First-principles data

formula, space group, system, method, remark, result
Ta2Zr3Hf3N2, Fmmm, -, HISS, -, DOS within ~0.2 eV of EF 0.400 states/eV per atom
C11H15CuCl2N2O2, P1, -, r2SCAN+D3(BJ), -, lattice constant a 5.784 Å; lattice parameter b 6.143 Å; cell parameter along the c axis 9.633 Å; crystal density 1.787 g/cc; ⟨dNN⟩ 1.202 Å; longest H–neighbour distance in the first coordination sphere 1.096 Å
TaRh3, P63/mmc, -, LDA, -, DOS within ~0.2 eV of EF 0.663 states/eV per atom
AlAg2, Pmmn, -, PET-OMat-S (machine-learned potential), -, average volume per atom 17.2 A^3/atom
SnCu2O4, C2/m, fixed Cd2SnO4 cell, r²SCAN, -, ⟨dNN⟩ 1.938 Å; average Cu-site bond length (4 nearest neighbors) 2.027 Å
MnCo2Tl3, P4/mmm, -, HISS, -, magnetic moment per atom 1.46 μ_B/atom
Pt5SSe8Te, P3m1, biaxially strained by +2% in the (0001) plane, r2SCAN+D3(BJ), -, DOS within ~0.4 eV of EF 0.283 states/eV per atom; strain energy 8.978 meV atom⁻¹; average of the two in-plane principal stresses (tension taken as positive) 3.299 GPa
Mo3Ni2O8, P63mc, uniaxially strained by +2% along [0001], r²SCAN, doubtful: a label or description may not fit the structure that was computed, ⟨ε⊥⟩ -0.458 %
MgTi2C, R3m, -, WC, -, DOS within ~0.2 eV of EF 0.714 states/eV per atom; average Fermi velocity 2.618 10⁵ m/s
KSbF4, C2, -, GGA-PBEsol, without LO-TO splitting, highest phonon wavenumber at q = 0 (without LO–TO splitting) 465 cm⁻¹
SnSb2Te4, R-3m, uniaxially strained by +1.5% along [1-100], rev-vdW-DF2, -, strain energy 1.114 meV atom⁻¹; stress along the uniaxial loading direction (positive for tension) 0.747 GPa
AlGa4AsP4, Imm2, shear strain of +2.25% between the [100] and [010] directions, PET-OMAD-S (machine-learned potential), -, strain energy 0.957 meV atom⁻¹; τ 0.657 GPa
KMn2S2, I4/mmm, -, r²SCAN, -, average volume per atom 18.1 A^3/atom
Hg3S2Se, R3m, -, r²SCAN, -, GH 14.01 GPa; VRH Young's modulus 38.73 GPa; stiffness matrix element C11 75.03 GPa; stiffness matrix element C12 48.47 GPa; stiffness matrix element C13 40.40 GPa; stiffness matrix element C33 86.45 GPa
Ba2MgS2Br2, I4/mmm, +1.2% biaxial strain in the (001) plane, HSE, -, ε⊥ (normal to the (001) plane) -0.769 %
HgLiFrSe2, I-4m2, -, SCAN, -, enthalpy of formation -1.01 eV/atom